Simulation summary

## one Cl2 molecule interacting with a free-standing graphene sheet with a naphthalene-shaped ten-atom vacancy whose 8 edge atoms are each bonded to one H atom
RPBE-D3(0) on r2SCAN+rVV10 geometries results
remark: r2SCAN+rVV10 missed its lab check on the few such cases measured; Cl comes free of the sheet; one such state, which may not be the lowest
energy relative to the free gas (dissociated): -1.09 eV

## one H2 molecule on free-standing monolayer h-BN with a single B vacancy
r2SCAN+rVV10 results
remark: r2SCAN+rVV10 missed its lab check on the few such cases measured; one such state, which may not be the lowest
energy relative to the free gas (dissociated and chemisorbed): -5.29 eV